1. cubic ordered In0.25Al0.75P in P-43m, molybdenum atom occupying an indium lattice site (Mo_{In}), alloy with ordered site occupancies, growth conditions best suited to forming the defect, μ_Mo − μ_Mo(elemental) = -0.66 eV, μ_In − μ_In(elemental) = 0 eV: r²SCAN with HSE06 band edges (remark: not checked against measurements) formation energy with Fermi level in mid gap 2.71 eV
2. Ga3AlP4 in P-43m, W on Al's site, an ordered alloy, with the pure elements as reservoirs: rev-vdW-DF2 with HSE06 band edges (remark: not checked against measurements) formation energy with Fermi level in mid gap 3.62 eV, most stable charge with Fermi level in mid gap 0.00 e
3. monoclinic BiSbTe3 in P2/m, tin atom occupying an antimony lattice site (Sn_{Sb}), ordered alloy, elemental reference states for all atomic chemical potentials: r²SCAN+rVV10 with HSE06 band edges (remark: an unsure finite-size correction; not checked against measurements) formation energy with Fermi level in mid gap -0.33 eV, most stable charge with Fermi level in mid gap -1 e
4. zinc-blende CdTe in F-43m, Ti on Cd's site, with the pure elements as reservoirs: rev-vdW-DF2 with HSE06 band edges (remark: not checked against measurements) formation energy with Fermi level in mid gap 0.34 eV, most stable charge with Fermi level in mid gap 1 e
5. orthorhombic germanium selenide, calcium atom occupying a germanium lattice site (Ca_{Ge}), atoms exchanged with reservoirs of the pure elements: rev-vdW-DF2 with HSE06 band edges (remark: not checked against measurements) formation energy with Fermi level in mid gap -3.05 eV, most stable charge with Fermi level in mid gap 0.00 e
6. orthorhombic ordered Mg0.5Zn0.5O in Pmc21, beryllium atom occupying a zinc lattice site (Be_{Zn}), ordered alloy, elemental reference states for all atomic chemical potentials: r²SCAN with HSE06 band edges (remark: not checked against measurements) formation energy with Fermi level in mid gap -1.97 eV, most stable charge with Fermi level in mid gap 0.00 e
7. MgAl2O4 spinel in Fd-3m, interstitial Ru, with the pure elements as reservoirs: HSE06 hybrid DFT (remark: a lower state may be missing; a hybrid suits this metal reservoir poorly; not checked against measurements) formation energy with Fermi level in mid gap 6.58 eV, most stable charge with Fermi level in mid gap 2 e, formation energy with Fermi level at valence band top (charge +3) -3.14 eV, formation energy with Fermi level at valence band top (charge +2) -0.60 eV, formation energy with Fermi level at valence band top (charge +1) 4.39 eV, formation energy with Fermi level at valence band top (charge 0) 9.62 eV
8. rhombohedral Bi2Te3 in R-3m, Gd on Bi's site, with the pure elements as reservoirs: rev-vdW-DF2 with HSE06 band edges (remark: the guest's 4f shell is frozen; not checked against measurements) formation energy with Fermi level in mid gap -2.69 eV, most stable charge with Fermi level in mid gap 0.00 e
9. cubic ordered Mg0.75Cd0.25Te in P-43m, interstitial ruthenium atom (Ru_{i}), ordered alloy, elemental reference states for all atomic chemical potentials: rev-vdW-DF2 with HSE06 band edges (remark: a lower state may be missing; not checked against measurements) formation energy with Fermi level in mid gap 3.60 eV, most stable charge with Fermi level in mid gap 1 e
10. cubic ordered In0.25Al0.75As in P-43m, tin atom occupying an arsenic lattice site (Sn_{As}), ordered alloy, elemental reference states for all atomic chemical potentials: HSE06 hybrid DFT (remark: not checked against measurements) formation energy with Fermi level in mid gap 2.19 eV, most stable charge with Fermi level in mid gap -1 e, formation energy with Fermi level at valence band top (charge +1) 2.28 eV, formation energy with Fermi level at valence band top (charge 0) 2.55 eV, formation energy with Fermi level at valence band top (charge -1) 3.26 eV
11. rhombohedral barium titanate in R3m, interstitial nitrogen atom (N_{i}), atoms exchanged with reservoirs of the pure elements: rev-vdW-DF2 with HSE06 band edges (remark: a lower state may be missing; not checked against measurements) formation energy with Fermi level in mid gap 4.44 eV, most stable charge with Fermi level in mid gap 0.00 e
12. HfZrO4 in P-1, Sr on Hf's site, an ordered alloy, with the pure elements as reservoirs: HSE06 hybrid DFT (remark: a hybrid suits this metal reservoir poorly; not checked against measurements) formation energy with Fermi level in mid gap 4.94 eV, most stable charge with Fermi level in mid gap -2 e, formation energy with Fermi level at valence band top (charge 0) 7.85 eV, formation energy with Fermi level at valence band top (charge -2) 10.39 eV
13. Ga7AlAs8 in F-43m, C on As's site, an ordered alloy, on the 16e site with 1 Al + 3 Ga neighbours at a mean 2.45 Å, with the pure elements as reservoirs: HSE06 hybrid DFT (remark: not checked against measurements) formation energy with Fermi level in mid gap 2.35 eV, most stable charge with Fermi level in mid gap -1 e, formation energy with Fermi level at valence band top (charge -1) 3.09 eV
14. tetragonal ordered In0.5Al0.5P in P-4m2, rhenium atom occupying an aluminum lattice site (Re_{Al}), atoms exchanged with reservoirs of the pure elements: rev-vdW-DF2 with HSE06 band edges (remark: not checked against measurements) formation energy with Fermi level in mid gap 3.25 eV, most stable charge with Fermi level in mid gap 0.00 e
15. triclinic ordered GeSe0.25S0.75 in P-1, carbon atom occupying a germanium lattice site (C_{Ge}), ordered alloy, Wyckoff position 2i, coordination 2 S + 1 Se, d_avg = 2.47 Å, Δμ = 0 relative to the pure elements: r²SCAN+rVV10 with HSE06 band edges (remark: not checked against measurements) formation energy with Fermi level in mid gap 3.95 eV, most stable charge with Fermi level in mid gap 0.00 e
16. zinc-blende ZnS in F-43m, silicon atom occupying a sulfur lattice site (Si_{S}), atoms exchanged with reservoirs of the pure elements: HSE06 hybrid DFT (remark: not checked against measurements) formation energy with Fermi level in mid gap 5.10 eV, most stable charge with Fermi level in mid gap 0.00 e, formation energy with Fermi level at valence band top (charge +4) 1.87 eV, formation energy with Fermi level at valence band top (charge +2) 3.04 eV, formation energy with Fermi level at valence band top (charge +1) 3.97 eV, formation energy with Fermi level at valence band top (charge 0) 5.10 eV